DFT results

compound & symmetry & system & method & remark & result \\
\hline
alpha-Al2O3 & R-3c & C on Al's site next to Zn on Al's site & DFT-HSE06 & C_Al–Zn_Al(-6) has rearranged away from the named sites; the host may rearrange around C_Al–Zn_Al(-6); C_Al–Zn_Al(-6) may not be converged; the host may rearrange around C_Al(-3) & binding energy (positive if they attract) (Fermi level at the conduction band's bottom) 2.22 eV \\
alpha-quartz GeO$_2$ & - & nearest-neighbor Hf$_{Ge}$–H$_{i}$ pair & PBE0 & the host may rearrange around Hf_Ge–H_i(-1); the host may rearrange around H_i(-1) & binding energy (positive if they attract) (Hf_Ge(0) + H_i(-1) → Hf_Ge–H_i(-1)) 0.60 eV \\
alpha-quartz SiO2 & P3221 & C on O's site next to Zr on Si's site & PBE0 & C_O–Zr_Si(-1) has rearranged away from the named sites & binding energy (positive if they attract) (C_O(-1) + Zr_Si(0) → C_O–Zr_Si(-1)) 0.52 eV \\
baddeleyite (ZrO$_2$) & - & nearest-neighbor C$_{O}$–Ti$_{Zr}$ pair & DFT-HSE06 & the host may rearrange around C_O–Ti_Zr(+6); C_O–Ti_Zr(+6) may not be converged; C_O(+6) may not be converged & binding energy (positive if they attract) (C_O(+6) + Ti_Zr(0) → C_O–Ti_Zr(+6)) 0.72 eV \\
β-Ga$_2$O$_3$ & - & nearest-neighbor Al$_{Ga}$–V$_{Ga}$ pair & PBE0 & Al_Ga–v_Ga can rearrange into a lower defect; v_Ga can rearrange into a lower defect & binding energy (positive if they attract) (Al_Ga(0) + v_Ga(0) → Al_Ga–v_Ga(0)) -0.08 eV; binding energy (positive if they attract) (Al_Ga(0) + v_Ga(-1) → Al_Ga–v_Ga(-1)) 0.03 eV; binding energy (positive if they attract) (Al_Ga(0) + v_Ga(-3) → Al_Ga–v_Ga(-3)) 0.06 eV \\
bixbyite In$_2$O$_3$ & Ia-3 & nearest-neighbor Ga$_{In}$–N$_{O}$ pair & PBE0 & the host may rearrange around Ga_In–N_O(+4) & binding energy (positive if they attract) (Ga_In(0) + N_O(+4) → Ga_In–N_O(+4)) 0.55 eV \\
ZnO & - & nearest-neighbor V$_{O}$–H$_{i}$ pair & DFT-r2SCAN & the atom fills the vacancy & binding energy (positive if they attract) (v_O(0) + H_i(+1) → v_O–H_i(+1)) 0.83 eV \\
ordered Hf$_{0.5}$Zr$_{0.5}$O$_2$ & Pc & nearest-neighbor V$_{Hf}$–H$_{i}$ pair, compositionally ordered alloy & DFT-r2SCAN & v_Hf can rearrange into a lower defect & binding energy (positive if they attract) (v_Hf(-2) + H_i(+1) → v_Hf–H_i(-1)) 1.68 eV; binding energy (positive if they attract) (v_Hf(-4) + H_i(+1) → v_Hf–H_i(-3)) 2.24 eV \\